Simulation summary

aqueous cleavage of the Si-O bond of Si-OH at a corner of the cube Si8O12, whose other corners bear H (a cluster model of SiO2) by HF2⁻, with 3 extra explicit water molecules and 1 M etchant, via an associative route; ωB97M-V/SMD//B3LYP-D4 (remark: this method missed its lab check); Gibbs energy barrier at 25 °C (largest rise from the reactants or any minimum reached first) 57.6 kJ/mol; log10 of the Eyring rate per bond in s⁻¹ (25 °C, 1 mol/L of etchant) 2.7; log10 of the second-order Eyring rate constant per bond in L mol⁻¹ s⁻¹ (25 °C, dilute limit) 2.7
near-interfacial oxygen vacancy in the SiO2/Ge(001) system, 0.5 Å into the amorphous SiO2 from interface 1, total charge 0, reaction: Si-Ge + H2O → Si-OH + H-Ge; RPBE (remark: one path at one site in one model; may include a change elsewhere in the stack; more than one step, with one saddle converged; not checked against measurements); forward barrier 1.45 eV; reverse barrier 1.14 eV
Si0.5Ge0.5(100) p(2×2), clean, with buckled (asymmetric) dimers, etch step NF3(g) → F (on 1 Si) + NF2 (on 1 Ge) (NF3 breaking its N-F bond), simulation box with 1.22 nm² in-plane area; RPBE//r2SCAN+rVV10 (remark: not checked against measurements; one random arrangement of the alloy); adsorption energy before reaction (negative if bound) 0.30 eV; reaction energy (from the separated reactants to the product) -3.26 eV
reaction Mo(C6H6)2* → Mo(cyclo[CCHCHCHCHCH])(C6H6)* + H* on Si-terminated tetragonal MoSi2(112) precovered with 1.2 C6H6 per nm², slab area 1.65 × 10⁻¹⁴ cm² per cell; rev-vdW-DF2 (remark: this method missed its lab check on clean surfaces' barriers; an adsorbed state may be short-lived); activation barrier from the adsorbed reactant 1.15 eV
4H-silicon carbide (space group P63mc), complex formed by a C-on-Si antisite and a Ga-on-Si substitution, 4H polytype, charge 0, Cs symmetry, local vibrational mode: the highest of 3, mostly of atoms other than the defect's C, in a phonon gap; PBEsol at r2SCAN's lattice (remark: its lab check passed, but had no case like this); harmonic wavenumber 714 cm-1
single H trapped at an O vacancy in amorphous In–Ti–O with an In:Ti cation ratio of 5:1, in charge state 0, with hydrogen bound to three indium atoms (1.92, 2.07, 2.18 Å) and 2.53 Å from the nearest oxygen; DFT (r2SCAN) (remark: a learned potential made the glass); Bader charge of H -0.48 e
m-zirconia, Au-on-Zr substitution, net spin moment: 0 μB for charge -1, 1 μB for charge -2; HISS (remark: such values missed their lab check); relaxation energy (charge -1, from the geometry of charge -2) 1.50 eV; Huang Rhys factor (charge -1, from the geometry of charge -2) 30; effective phonon energy (charge -1, along the -1/-2 configuration coordinate) 45 meV; relaxation energy (charge -2, from the geometry of charge -1) 1.51 eV; Huang Rhys factor (charge -2, from the geometry of charge -1) 35; effective phonon energy (charge -2, along the -1/-2 configuration coordinate) 40 meV
Ta/Co(0001) (single adatom, B step, triangular microfacet); RPBE; energy at the step's foot relative to the terrace -0.671 eV
amorphous ternary oxide containing indium and zinc in a mole ratio of 2 to 1, Zn atom (bonded to 5 O at 1.96 to 2.33 Å), quenched sample no. 8, free of defects; HSE06 on r2SCAN geometries (remark: such values missed their lab check; a learned potential made the glass); quadrupole coupling C_Q of ⁶⁷Zn -22.4 MHz
titanium disilicide (space group Cmcm), B interstitial, P_B2H6 = P_H2 = 1 bar, solid solution only, compounds not considered; PBEsol on rescaled r2SCAN geometries (remark: not checked against measurements); log10 of the solubility in B atoms per host atom (100 °C) -24.8; log10 of the solubility in B atoms per host atom (400 °C) -11.8; log10 of the solubility in B atoms per host atom (800 °C) -5.6
non-crystalline In–Ga–Zn oxide with [In]:[Ga]:[Zn] = 10:1:1, O atom (bonded to 3 In at 2.01 to 2.19 Å), quenched sample no. 6, free of defects; DFT (r2SCAN) (remark: such values missed their lab check; a learned potential made the glass); quadrupole coupling C_Q of ¹⁷O -3.59 MHz; field-gradient asymmetry η 0.70
Te-site-doped CdTe (F-43m) with 4.5×10²⁰ Cl atoms per cm³ (3.12% of that sublattice), periodically repeated neutral impurity, at the pure host's r2SCAN+rVV10 lattice constants, SOC not included; LAK on r2SCAN geometries (remark: not checked against measurements; the sampled k-points may miss some valleys); Fermi level above the conduction band edge (undoped host with as many electrons in jellium) 0.967 eV